Q: What does optB88-vdW//rev-vdW-DF2 give for Al(CH3)* on Rh(211) (surface cell area 1.07 nm²) (remark: not checked against measurements)?
A: The mean energy of formation per adsorbate from Al(s), CH4(g) and H2(g) at 0.9 per nm² is -2.07 eV, the mean energy of formation per adsorbate from Al(s), CH4(g) and H2(g) at 3.7 per nm² is -2.04 eV, the mean energy of formation per adsorbate from Al(s), CH4(g) and H2(g) at 5.6 per nm² is -1.83 eV, the mean energy of formation per adsorbate from Al(s), CH4(g) and H2(g) at 7.5 per nm² is -1.68 eV, the mean energy of formation per adsorbate from Al(s), CH4(g) and H2(g) at 8.4 per nm² is -1.64 eV and the mean energy of formation per adsorbate from Al(s), CH4(g) and H2(g) at 9.4 per nm² is -1.54 eV.

Task: estimate the rev-vdW-DF2 result for I adlayer on CsCl-type RuSi (110) with a mixed Ru–Si termination (surface cell area 0.97 nm²) (remark: not checked against measurements).
Answer: average formation energy per adsorbate at a coverage of 7.2 nm⁻², relative to gas-phase I2 -1.18 eV and average formation energy per adsorbate at a coverage of 8.2 nm⁻², relative to gas-phase I2 -1.01 eV